Computed values

Within r²SCAN+rVV10, ordered Rb₂Se₀.₈S₀.₂ in I4/m, no. 87 is found to have a Vzz(Se) of 0.195 ×10²¹ V/m², an asymmetry parameter of the electric field gradient at Se of 0.88, a Vzz(S) of 0.018 ×10²¹ V/m², an asymmetry parameter of the electric field gradient at S of 0.00, a magnitude of the S quadrupole coupling constant of 0.030 MHz and a highest NQR transition frequency for S of 0.015 MHz.
Within r²SCAN, TaNb₂Mo in P4/mmm, no. 123 is found to have a real part of the dielectric function at 633 nm of -2.1 and a dielectric loss factor ε″ at 633 nm wavelength of 23.
BiIrS in P2₁/c, no. 14 was studied in r²SCAN, where its mean net atomic charge of Bi from Bader analysis equals 0.67 e, its mean net atomic charge of Ir from Bader analysis equals -0.12 e and its mean net atomic charge of S from Bader analysis equals -0.54 e.
Within r²SCAN, SrCaAu2Al2 in P-3m1 is found to have a Sr 4d PDOS at EF (states/eV/Sr atom) of 0.45, a Ca 3d PDOS at EF (states/eV/Ca atom) of 0.40, an Au 5d PDOS at EF (states/eV/Au atom) of 0.086 and an Al 3p PDOS at EF (states/eV/Al atom) of 0.91.
Within r²SCAN shifted to the HSE06 gap, 2-MnP₄ is found to have a static refractive index n(0) of 3.69, a high-frequency relative permittivity of 13.6, an index of refraction n for 589 nm light of 4.35, a long-wavelength birefringence of 0.087, an optical anisotropy Δn (589 nm) of 0.466 and a direct optical absorption onset E_onset at 1 μm⁻¹ of 1.93 eV.
Within r²SCAN, Y6O5F8 in P1 is found to have a computed band gap Eg of 5.45 eV.
Rh₅Ir₂Pt₅ in C2/m, no. 12 was studied in r²SCAN, where its g(EF) equals 1.46 per eV per atom.
Within HSE06, C₁₃H₁₃CuKN₂O₃S in P1̄, no. 2 is found to have a computed band gap Eg of 3.06 eV.
Within HSE06, Na₃Sc₂InS₆ in C2/m, no. 12 is found to have a computed band gap Eg of 2.76 eV.
Sc₄Co₃Zn in P4/mmm, no. 123 was studied in r²SCAN, where its position of the reflectivity dip equals 720 nm and its reflectance at the dip minimum equals 42 %.
SrZrO₂S in P4mm, no. 99 was studied in HSE06, where its computed smallest direct gap equals 4.63 eV and its computed SOC-corrected band gap equals 4.09 eV.
Within r²SCAN, WNi₂Rh₆ in C2/m, no. 12 is found to have a DOS at EF with SOC of 1.01 per eV per atom and a SOC-corrected cohesive energy of 5.45 eV/atom.
Within r²SCAN, Ta₈NbMo₂ in C2/m, no. 12 is found to have a G of 67.7 GPa, an E-modulus of 184 GPa, a Poisson's ratio σ of 0.35, a ρ_calc of 14.9 g/cc, a hydrostatic bulk modulus of 210 GPa and an elastic anisotropy index Aᵁ of 0.07.
Within r²SCAN+rVV10, Rb₂PdBr₂Cl₂ in Pmm2, no. 25 is found to have a computed smallest direct gap of 1.63 eV.
CsCrSe₃ in P1̄, no. 2 was studied in r²SCAN+rVV10, where its mean net atomic charge of Cs from Bader analysis equals 0.80 e, its mean net atomic charge of Cr from Bader analysis equals 1.23 e and its mean net atomic charge of Se from Bader analysis equals -0.68 e.
MgTa₄Ir₅ in P4/mmm, no. 123 was studied in r²SCAN, where its G equals 95.9 GPa, its E-modulus equals 254 GPa, its Poisson's ratio σ equals 0.32, its ρ_calc equals 18.1 g/cc, its hydrostatic bulk modulus equals 239 GPa and its elastic anisotropy index Aᵁ equals 0.31.